DFT results

Sc2In3Al3N8 (scandium indium aluminum nitride) [Cmm2]
functional: DFT-PBE
mean electron mass: 0.25 m_e

TiOF2 [P4/mmm], at 3 GPa
functional: DFT (LDA)
remark: doubtful
mean electron mass: 1.26 m_e

HfSn3O8 [C222], on the lattice of HfTi3O8
functional: r2SCAN+D3(BJ)-ATM
mean electron mass: 0.37 m_e

cuprite (cuprous oxide), +2.4% (110) biaxial strain
functional: DFT-PBE
remark: doubtful: the gap is so narrow that the bands may be inverted
mean electron mass: 1.03 m_e
expt.: unstrained Cu2O (Pn-3m): electron mass 0.96 m_e

KYInTaO6 [P4mm]
functional: PBE+D3(BJ)
remark: doubtful
mean electron mass: 0.44 m_e

SnSi5C6 [P3m1], +2.4% biaxial strain parallel to (0001), zero out-of-plane strain
functional: PBE+D3
mean electron mass: 0.40 m_e

Si2GeO6 [C2], +2.4% biaxial strain parallel to (001), zero out-of-plane strain
functional: DFT (r2SCAN)
mean electron mass: 0.53 m_e

In3BiSe3Te3, atomically thin sheet
functional: rSCAN
mean electron mass: 0.53 m_e